When the (100) surface of Mn4RhCo3 (I4/mmm) (film 10.1 angstroms in thickness) is calculated with AM05, the density of states within about 0.2 eV of the Fermi energy is 1.145 states/eV per atom, the spin polarisation of the electronic states near the Fermi level is 25.81 % and the max. atomic spin moment ms is 3.392 μ_B.

When the (0001) surface of hcp calcium (film 9.6 angstroms in thickness) is calculated with optB86b-vdW (remark: doubtful), the density of states within about 0.2 eV of the Fermi energy is 1.630 states/eV per atom.

We ran GGA-PBEsol on a (110)-oriented film of PdAuIn2 (ca. 12 Å thick, outermost indium exchanged for antimony) (remark: doubtful) and found that its density of states within about 0.2 eV of the Fermi energy is 0.330 states/eV per atom.

We ran HSE06 hybrid DFT on Ti2CoAl (R3m) and found that its density of states within about 0.2 eV of the Fermi energy is 0.442 states/eV per atom, its spin polarisation of the electronic states near the Fermi level is -18.57 % and its max. atomic spin moment ms is 1.800 μ_B.

We ran r2SCAN meta-GGA on the (001) surface of MnPt6Ni5 (P2/m) (film 19.4 angstroms in thickness) and found that its density of states within about 0.2 eV of the Fermi energy is 0.833 states/eV per atom, its spin polarisation of the electronic states near the Fermi level is -52.44 % and its max. atomic spin moment ms is 3.875 μ_B.

When the (110) surface of RhCo (I41/amd) (film 7.7 angstroms in thickness) is calculated with r²SCAN+rVV10, the density of states within about 0.2 eV of the Fermi energy is 0.895 states/eV per atom, the spin polarisation of the electronic states near the Fermi level is -56.96 % and the max. atomic spin moment ms is 2.288 μ_B.

We ran r2SCAN meta-GGA on the (100) surface of AuCu2Zn (I-4m2) (9.4 Å film) (remark: doubtful) and found that its density of states within about 0.2 eV of the Fermi energy is 0.247 states/eV per atom.

When the (110) surface of cubic Rb3Bi (Fm-3m) (15.8 Å film) is calculated with AM05, the density of states within about 0.2 eV of the Fermi energy is 0.553 states/eV per atom.